First-principles data

Formula & System & Method & Remark & Result \\
\hline
MoO(NH)Cl$_2$* dissociation to MoO(NH)Cl* and Cl* on the Mo/N termination of β-Mo$_2$N(001) & - & r2SCAN+rVV10//rev-vdW-DF2 & this method puts whole depositions too far uphill & reaction energy with each species adsorbed separately 0.37 eV \\
the reaction SiCl2I* → SiClI* + Cl* on Si-terminated HfSi(210) (axes b < c < a) & - & rev-vdW-DF2 & not checked against measurements & reaction energy with each species adsorbed separately -0.38 eV \\
elementary step CH$_3$NCH$_2$* + * → CH$_3$NCH* + H* on NbSi$_2$(10-12) with Si termination & - & rev-vdW-DF2 & not checked against measurements & reaction energy with each species adsorbed separately -0.11 eV \\
the reaction BHF* → BH* + F* on Mo(110) & - & RPBE//rev-vdW-DF2 & not checked against measurements & reaction energy with each species adsorbed separately 0.31 eV \\
hydroxylated m-ZrO$_2$(-111) with 4.5 bridging OH/nm² & reaction C2H3O2* + H2O → AcOH + OH* at a full inhibitor layer of acetic acid (bound by AcOH + OH* → C2H3O2* + H2O; 4.5 per nm²), simulation cell cross-section 1.33 nm² & optB88-vdW//r2SCAN+rVV10 & r2SCAN+rVV10 missed its lab check on layers' densities and losses & ΔE$_r$ for forming the adsorbed products from the non-interacting reactants 0.11 eV; energy of the separated products relative to the separated reactants 1.14 eV; byproduct desorption energy, E$_{des}$ 1.03 eV \\
Ge(111) capped by a monolayer of Cl, one on each topmost Ge & etch step (*Ge)3GeCl + Cl2(g) → (*Ge)2GeCl2 + *GeCl (Cl2 breaking the Ge-Ge back bond), 1.25 nm^2 surface supercell & r2SCAN+rVV10 & not checked against measurements; an adsorbed atom ends beneath the surface & energy of reaction at the most stable site found, referenced to the separated reactants 0.16 eV \\
the reaction CH3C(O)2CHC(CH2)O* + O* → CH3C(O)2CHC(CH)O* + OH* on Ru(10-11) & - & r2SCAN+rVV10//rev-vdW-DF2 & not checked against measurements & reaction energy with each species adsorbed separately 0.62 eV \\
surface reaction Rh(CH$_2$CHCH$_2$)$_2$(CH$_2$CCH$_2$)(a) → Rh(CH$_2$CHCH$_2$)$_2$(a) + CH$_2$CCH$_2$(a) on Si-terminated MnP-structured RhSi(011) (axes b < a < c) & - & rev-vdW-DF2 & this method puts whole depositions too far uphill & reaction energy with each species adsorbed separately -0.63 eV \\
bare tetragonal W2N(001), of the β-Mo2N type & reaction SiMe3(NMe2) → C5H14NSi* + H* (by C-H scission, on the surface's metal atoms; SiMe3(NMe2) = (dimethylamino)trimethylsilane), simulation cell cross-section 1.46 nm² & rev-vdW-DF2//r2SCAN+rVV10 & not checked against measurements; its electronic state is in doubt; the slab has a lower form & E(adsorbed products) − E(separated reactants), with the surface annealed -2.41 eV \\
amorphous HfO$_2$ with 6.7 OH/nm² & reaction O-H* + HfCl4 → O-HfCl3* + HCl at a full inhibitor layer of bis(dimethylamino)dimethylsilane (bound by SiMe2(NMe2)2 + H* → SiC4H12N* + C2H7N; 1.7 per nm²), simulation cell cross-section 1.19 nm² & r2SCAN+rVV10 & not checked against measurements; one patch of a glass that a learned potential made; other bonds change too & ΔE$_r$ for forming the adsorbed products from the non-interacting reactants -2.23 eV; energy of the separated products relative to the separated reactants -1.84 eV \\
amorphous AlN & reaction Al-N + HBr → Al-Br + H-N of one molecule with one Al-N bond, at one 1.84 Å bond picked for a low transition state and for a low product, with the attacked Al bonded to 4 N, and the leaving N to 3 Al at angles of 104° and 120° to the bond & r2SCAN+rVV10 & this method missed its lab check on reaction energies; a learned potential made the glass; other bonds change too; the search is unsure in glasses with a metal; the molecule falls apart with no barrier; the attacked bond doesn't fully break & energy of reaction from the separated gas molecule and glass, negative when energetically favored -0.79 eV \\
Si(100)-(2×1):Cl with one Cl per dimer atom & reaction Cl* + AsH3 → AsH2* + HCl, simulation cell cross-section 1.18 nm² & optB88-vdW//r2SCAN+rVV10 & not checked against measurements & energy of the separated products relative to the separated reactants 0.30 eV \\
Al(N(CH$_3$)$_2$)3Br* → Al(N(CH$_3$)$_2$)3* + Br* on the Al-terminated γ-TiAl(110) surface & - & optB88-vdW//rev-vdW-DF2 & this method puts whole depositions too far uphill & reaction energy with each species adsorbed separately 0.08 eV \\
the reaction cyclo[CH(O)CH2CH2CHCHCH]* → chd* + O* on W(110) & chd: 1,3-cyclohexadiene & rev-vdW-DF2 & not checked against measurements & reaction energy with each species adsorbed separately -1.41 eV \\
conversion of the ring species cyclo[CCH$_2$CH$_2$CCHCH$_2$CH$_2$CH]* to cyclo[CCCH$_2$CH$_2$CCHCH$_2$CH$_2$]* with release of H* onto Ir(211) & - & RPBE//rev-vdW-DF2 & not checked against measurements & reaction energy with each species adsorbed separately -0.87 eV \\
SiCl$_2$OH_ads → SiCl$_2$_ads + OH_ads step on the Ru/Si-terminated surface of CsCl-type RuSi(110) & - & RPBE//rev-vdW-DF2 & not checked against measurements & reaction energy with each species adsorbed separately 0.65 eV \\
the reaction Ni(acac)2* → Ni(acac)* + acac* on Al/Ni-terminated NiAl(110) & acac: acetylacetonate & rev-vdW-DF2 & this method puts whole depositions too far uphill & reaction energy with each species adsorbed separately -0.66 eV \\
the reaction cyclo[CCCHCHCH]* → CHCHCHCC* on Al-terminated RuAl(100) precovered with 5.6 Cl per nm² & 1.07 nm² cell & RPBE//rev-vdW-DF2 & not checked against measurements; the layer rearranges into a higher form than its reference, and a lower one may exist; the surface itself rearranges; the search may have missed a lower arrangement of the layer & reaction energy with each species adsorbed separately 0.98 eV \\
Pt (111), bare & reaction EtOH → OEt* + H* (by O-H scission; EtOH = ethanol), simulation cell cross-section 1.07 nm² & RPBE//r2SCAN+rVV10 & not checked against measurements; its electronic state is in doubt & E(adsorbed products) − E(separated reactants), with the surface annealed 1.11 eV \\
non-crystalline Si$_3$N$_4$ with 4.3 surface NH$_2$ and 4.3 surface NH per square nanometer & reaction N-H* + Si2Cl6 → N-Si(SiCl3)Cl2* + HCl, simulation cell cross-section 1.16 nm² & optB88-vdW//r2SCAN+rVV10 & not checked against measurements; its edge-sharing tetrahedra may be unusually reactive; one patch of a glass that a learned potential made; the slab has a lower form & energy of the separated products relative to the separated reactants -0.49 eV \\
H$_2$* → 2 H* on Al/Co-terminated CoAl(110) & - & r2SCAN+rVV10//rev-vdW-DF2 & not checked against measurements; the slab's lower magnetic state isn't used & reaction energy with each species adsorbed separately -1.67 eV \\
the reaction CH2OH* → HCHO* + H* on Si-terminated C49-TiSi2(021) (axes a < c < b) & - & r2SCAN+rVV10//rev-vdW-DF2 & not checked against measurements; the surface itself rearranges & reaction energy with each species adsorbed separately -0.49 eV \\
reaction Ni(Me-amd)2* + H* → Ni(Me-amd)* + HMe-amd* on Ni/Si-terminated NiSi(111) & HMe-amd: N,N'-dimethylacetamidine, Me-amd: N,N'-dimethylacetamidinate & rev-vdW-DF2 & this method puts whole depositions too far uphill & reaction energy with each species adsorbed separately -0.93 eV \\
bare (100) face of TiN & reaction Ru(tmm)(CO)3 → Ru(tmm)(CO)2* + CO* (Ru(tmm)(CO)3 = tricarbonyl(trimethylenemethane)ruthenium) at a full inhibitor layer of trichloro(propyl)silane (bound by Si(nPr)Cl3 → SiC3H7Cl2* + Cl*; 1.7 per nm²), simulation cell cross-section 1.78 nm² & rev-vdW-DF2//r2SCAN+rVV10 & not checked against measurements & ΔE$_r$ for forming the adsorbed products from the non-interacting reactants -0.31 eV \\
splitting of adsorbed cyclo[C(CH$_2$CH$_3$)(SiCl$_3$)CHCHCHCH] into surface-bound ethylcyclopentadienyl and SiCl$_3$ on the nickel-terminated (100) face of δ-phase Ni$_2$Si (lattice constants b < a < c) & - & RPBE//rev-vdW-DF2 & not checked against measurements & reaction energy with each species adsorbed separately -1.00 eV \\
reaction Rh(cyclo[CCH2CH2CHCHCH2CH2CH])(EtCp)* → Rh(EtCp)* + cyclo[CCH2CH2CHCHCH2CH2CH]* on Rh(211) & - & optB88-vdW//rev-vdW-DF2 & this method puts whole depositions too far uphill & reaction energy with each species adsorbed separately -1.32 eV \\
amorphous Al$_2$O$_3$ with 7.2 OH/nm² & reaction [C2H5O]* + Ru(EtCp)2 → EtCp* + [C2H5O]Ru(EtCp) (Ru(EtCp)2 = bis(ethylcyclopentadienyl)ruthenium) at a full inhibitor layer of ethanol (bound by EtOH + OH* → C2H5O* + H2O; 5.4 per nm²), less one molecule per cell,, simulation cell cross-section 1.11 nm² & ωB97M-V//r2SCAN+rVV10 & not checked against measurements; one patch of a glass that a learned potential made; the slab has a lower form & energy of the separated products relative to the separated reactants 3.91 eV \\
reaction of adsorbed Al(CH$_3$CH(CH$_2$)CH$_3$)3 with adsorbed RhF$_6$ to give adsorbed Al(CH$_3$CH(CH$_2$)CH$_3$)3F and RhF$_5$ on the Al/Rh-terminated (110) surface of RhAl & - & rev-vdW-DF2 & this method puts whole depositions too far uphill & reaction energy with each species adsorbed separately -3.89 eV \\
SiClF$_2$* → SiClF* + F* on the Si-terminated (10-11) surface of hexagonal MoSi$_2$ & - & RPBE//rev-vdW-DF2 & not checked against measurements & reaction energy with each species adsorbed separately -0.17 eV \\
reaction Ni(dmap)2* + O* → Ni(CH3N(CH3)CH2C(CH3)O)(dmap)* + OH* on Ni(111) & dmap: 1-dimethylamino-2-propoxide & r2SCAN+rVV10//rev-vdW-DF2 & this method puts whole depositions too far uphill & reaction energy with each species adsorbed separately -0.10 eV \\
amorphous SiO$_2$ with 4.1 OH/nm² & reaction O-H* + Mo(PhEt)2 → O-Mo(PhEt)(PhEt·H)* (Mo(PhEt)2 = bis(ethylbenzene)molybdenum) at a full inhibitor layer of trimethoxy(propyl)silane (bound by Si(nPr)(OMe)3 + H* → SiC5H13O2* + CH4O; 2.8 per nm²), simulation cell cross-section 1.45 nm² & optB88-vdW//r2SCAN+rVV10 & not checked against measurements; one patch of a glass that a learned potential made; the slab has a lower form & ΔE$_r$ for forming the adsorbed products from the non-interacting reactants 2.02 eV \\
amorphous TiO2 with 4.1 OH per nm² & reaction [C6H5N]H* + Ru(EtCp)2 → [C6H5N]Ru(EtCp)* + EtCpH (Ru(EtCp)2 = bis(ethylcyclopentadienyl)ruthenium) at a full inhibitor layer of aniline (bound by aniline + OH* → C6H6N* + H2O; 2.7 per nm²), 1.46 nm² cell & r2SCAN+rVV10 & not checked against measurements; one patch of a glass that a learned potential made & ΔE$_r$ for forming the adsorbed products from the non-interacting reactants 0.47 eV \\